Calculated properties

larnite (dicalcium silicate) / LDA / enthalpy of formation -3.42 eV atom⁻¹; vs experimental value: formation enthalpy = -543.7 kcal/mol (β, 298 K)
Cu1 Ni3 Te8 V4 (space group Pm) / r²SCAN+rVV10 / enthalpy of formation -0.37 eV atom⁻¹
Ca2 Cu1 Mo1 (space group Pmmn) / r2SCAN / enthalpy of formation 0.01 eV atom⁻¹
Mn1 W2 (space group P4/nmm) / r2SCAN / enthalpy of formation 0.12 eV atom⁻¹
In2WO7 (space group P-1) / r²SCAN+rVV10 / enthalpy of formation -1.85 eV atom⁻¹
C5 Pd1 Ta6 (space group P63/mmc) / r2SCAN / enthalpy of formation -0.64 eV atom⁻¹
In3 Sc1 Se6 (space group C2/m) / r²SCAN+rVV10 / enthalpy of formation -0.96 eV atom⁻¹
Co15 Cr1 Zr8 (space group R-3m) / r2SCAN / enthalpy of formation -0.20 eV atom⁻¹